{"formula": "RuRh4", "sg": "I4/m, #87", "xc": "r²SCAN", "L*": 92, "CIELAB a*": -1, "CIE 1976 b* coordinate": 2, "metric chroma C*_ab": 2}
{"formula": "La8RuAg2C", "sg": "P-1, #2", "xc": "r²SCAN", "product of resistivity and electron mean free path along the least favourable axis [×10⁻¹⁶ Ω m²]": 40.2, "spin polarization of the current [%]": 6}
{"formula": "Ti2NbPt3", "sg": "Imma", "xc": "r²SCAN", "average Bader charge of Ti [e]": 1.42, "average Bader charge of Nb [e]": 1.05, "average Bader charge of Pt [e]": -1.29}
{"formula": "Co3In2O8", "sg": "C2/m, #12", "xc": "r²SCAN+U", "elastic tensor component C11 [GPa]": 341, "elastic tensor component C12 [GPa]": 118, "elastic tensor component C13 [GPa]": 153, "elastic tensor component C22 [GPa]": 342, "elastic tensor component C23 [GPa]": 136, "elastic tensor component C33 [GPa]": 306}
{"formula": "CePd2Al2", "sg": "P4/nmm, #129", "xc": "r²SCAN", "3p-projected electron count per Al site in the occupied bands": 2.0, "occupied Al 3p band center relative to the Fermi level [eV]": -2.65}
{"formula": "TiPt6Zn", "sg": "P4/mmm, #123", "xc": "r²SCAN", "distance between nearest platinum atoms [Å]": 2.74, "Ti–Pt nearest-neighbor distance [Å]": 2.74, "Pt–Zn nearest-neighbor distance [Å]": 2.77}
{"formula": "Cr4InGaC2", "sg": "P-6m2, #187", "xc": "r²SCAN", "d(log moment)/d(log volume)": 1.34, "B [GPa]": 124}
{"formula": "Sr2ScUO6", "sg": "P21/c, #14", "xc": "r²SCAN+U", "2p-projected electron count per O site in the occupied bands": 4.9, "band center ε_2p − E_VBM of occupied O states [eV]": -2.92}
{"formula": "TlCdAsCl6", "sg": "P312, #149", "xc": "r²SCAN+rVV10 shifted to the HSE06 gap", "refractive index perpendicular to the c axis at 589 nm": 2.12, "index of refraction along c at a wavelength of 589 nm": 2.14}
{"formula": "Pd2InAl", "sg": "P21", "xc": "r²SCAN", "mean Pd Bader volume [Å^3]": 20.3, "mean In Bader volume [Å^3]": 16.0, "mean Al Bader volume [Å^3]": 8.3}
{"formula": "Cs2VBr5", "sg": "I4mm, #107", "xc": "r²SCAN+U+rVV10", "avg. spin mag. moment per V (own + induced) [μ_B]": 2}
{"formula": "AgS2O6F2", "sg": "P-1, #2", "xc": "r²SCAN+rVV10 shifted to the HSE06 gap", "principal index of refraction at λ = 589 nm with vibration direction 35° from c": 1.59, "refractive index at 589 nm in a direction 52° from the b axis": 2.05, "real part of the refractive index at 589 nm with the electric field 8° off the a axis": 2.83}